gaseous TaCl5, name: tantalum pentachloride / binary-encounter-Bethe (BEB) theory on Hartree-Fock orbitals with an ωB97M-V threshold (remark: not checked against measurements; Hartree-Fock's electronic state may differ from DFT's) / electron-impact total ionization cross section (TICS) at 100 eV: 17.6 Å² / electron-impact total ionization cross section (TICS) at 200 eV: 13.8 Å² / electron-impact total ionization cross section (TICS) at 500 eV: 8.02 Å² / electron-impact total ionization cross section (TICS) at 1000 eV: 4.83 Å²
reaction TiF₄(thf)(g) + e⁻ → TiF₃(thf)⁻(g, loosely bound fragments) + F(g), thf: tetrahydrofuran / B2GP-PLYP-D3(BJ)//ωB97X-D3(BJ) (remark: not checked against measurements; a ground state's spin is unsure) / thermodynamic energy threshold E_thr at 0 K: 5.29 eV